Formula & Case & Method & Remark & Gibbs free energy increase at 25 °C between the two points that define the ωB97M-V barrier [kJ mol⁻¹] \\
\hline
aqueous In-N scission with H3PO4 as the etching species (In(OH)F(H2O)-NHIn(OH)2(H2O) cluster for InN) & microsolvated by 3 extra waters, 1 mol/L etchant, metal binds the entering ligand first & B3LYP-D4/C-PCM & this method missed its lab check; the metal has fewer neighbors than in many solids, so may react far more easily than its film; the metal may hold too few waters; ωB97M-V's barriers on metals are below measured ones; forms with a further bridge, which can be much lower, were left out & 78.0 \\